DFT results

| Compound | Theory | Remark | Log10 of the high-pressure rate constant in s⁻¹ (200 °C) | Log10 of the high-pressure rate constant in s⁻¹ (300 °C) | Log10 of the high-pressure rate constant in s⁻¹ (400 °C) |
|---|---|---|---|---|---|
| gas-phase reaction Ta(NtBu)(NMe2)3 → Ta(NtBu)H(NMe2)2 + MeN=CH2 | transition-state theory on ωB97M-V//PBE0-D3(BJ) | not checked against measurements | -8.1 | -4.4 | -1.7 |
| gas-phase reaction Ti(tBu)4 → TiH(tBu)3 + Me2C=CH2 | transition-state theory on ωB97M(2)//PBE0-D3(BJ) | not checked against measurements | -4.6 | -1.5 | 0.7 |
| gas-phase reaction TiCp2(OiPr)2 → TiCp2H(OiPr) + Me2CO | transition-state theory on ωB97M-V//PBE0-D3(BJ) | not checked against measurements | -10.4 | -6.3 | -3.5 |
| gas-phase reaction BMe2(OEt) → BHMe2 + MeCHO | transition-state theory on PBE0-D3(BJ) | not checked against measurements | -11.1 | -6.8 | -3.7 |
| gas-phase reaction SiEtCl3 → SiHCl3 + C2H4 | transition-state theory on CCSD(T)//PBE0-D3(BJ) | not checked against measurements | -27.0 | -20.1 | -15.2 |
| gas-phase reaction Sn(NEtMe)2 → SnH(NEtMe) + MeN=CHMe | transition-state theory on PBE0-D3(BJ) | not checked against measurements | -0.9 | 1.7 | 3.5 |
| gas-phase reaction InH2(NEtMe) → InH + HNEtMe | transition-state theory on r²SCAN-D4//PBE0-D3(BJ) | not checked against measurements | -5.7 | -2.3 | 0.0 |
| gas-phase reaction ZnH(NiPr2) → Zn + HNiPr2 | transition-state theory on ωB97M(2)//PBE0-D3(BJ) | not checked against measurements | -16.9 | -11.6 | -7.9 |